an excess Y atom in non-crystalline SiO2 (defect charge +1, ensemble average over cells) was studied in PBEsol on r2SCAN geometries (remark: the same calculation in r2SCAN missed its lab check; a learned potential made the glass; a lower path may be missing), where its barrier to diffuse 10 Å from its lowest-energy site equals 3.22 eV.

a single CuInP2S6-type layer of CuInP2S6 (biaxially strained by -4%, homogeneous polarization reversal with the lattice clamped) was studied in DFT (PBEsol) (remark: not checked against measurements), where its switching barrier equals 74.82 meV per 10-atom cell.